Simulation summary

Crystal & Symmetry & Case & Functional & Specific surface energy [J/m²] \\
\hline
HfSi & P6$_3$/mmc, No. 194 & (11-20) slab, 7.5-Å-thick slab & PBE & 1.63 \\